Computed values

We ran PW91 on BeCdNF (P3m1, No. 156) (pressure: 5 GPa) and found that its volume per atom is 13.6 Å^3/atom.

When MoNbSe4 (P-6m2, No. 187) is calculated with GGA-PBEsol, the N(E) within ~0.2 eV of EF is 0.462 states/eV per atom.

We ran GGA-PBEsol on BAlN2 (C2, No. 5) and found that its lowest zone-centre optic mode frequency (negative when imaginary) is 119.4 1/cm, its one-third of the trace of the high-frequency dielectric tensor is 5.016 and its directionally averaged long-wavelength refractive index is 2.240.

We ran GGA-PBEsol on ordered Zr0.8Hf0.2O2 (R-3m, No. 166) ((0001) plane strained biaxially by +2%, remaining dimensions unchanged) and found that its conduction-band effective mass is 0.87 m0.

We ran r2SCAN meta-GGA on Sr2NiBi2O6 (Cmce, No. 64) and found that its total magnetic moment per atom is 0.01 μB/atom.

When Mg5ZnO6 (P31m) is calculated with HSE06@PBE, the calculated direct gap Eg,dir is 4.560 eV.

We ran GGA-PBE on PbGe2Te3 (P-3m1) (-0.5% biaxial strain in the (0001) plane) and found that its volume per atom is 29.5 Å^3/atom.

When ZnPtAs2 (R3m, No. 160) is calculated with GGA-PBEsol, the volume per atom is 21.6 Å^3/atom.

We ran SevenNet-l3i5 (machine-learned potential) on Na2LiAsO4 (P-6m2, No. 187) and found that its single-crystal elastic constant C11 is 76.74 GPa, its single-crystal elastic constant C12 is 111.2 GPa, its single-crystal elastic constant C13 is 24.53 GPa, its single-crystal elastic constant C33 is 84.71 GPa and its single-crystal elastic constant C44 is 39.40 GPa.

When Mo3ReS8 (Pmm2) is calculated with PBE+D3(BJ), the distance from Mo to its farthest first-shell neighbor is 2.438 Å.

When a 2D sheet of FeGaO2Cl2 is calculated with GGA-PBEsol (remark: not the ground state; doubtful), the work function is 6.42 eV.

We ran SevenNet-l3i5 (machine-learned potential) on a sheet of NbTe2 and found that its lowest zone-centre optic mode frequency (negative when imaginary) is 71.73 1/cm.

When PbSnSbF (Amm2, No. 38) is calculated with rev-vdW-DF2, the formation energy per atom is -0.65 eV per atom.

We ran GGA-PBE on CuPt-ordered GaP0.5As0.5 (biaxial ε∥ = +0.75%, (0001) plane) and found that its volume per atom is 22.5 Å^3/atom.

When NaLi3C2O6 (C2/m) (at 12 GPa) is calculated with HSE06@PBE, the calculated direct gap Eg,dir is 6.610 eV.

When ordered CsAlBr1.5Cl1.5 (Fmm2, No. 42) (constrained to the Cs2Tl2Br3Cl3 lattice) is calculated with revTPSS (remark: doubtful: a control may not isolate what it is meant to, or may not be quite as described), the calculated direct gap Eg,dir is 2.714 eV.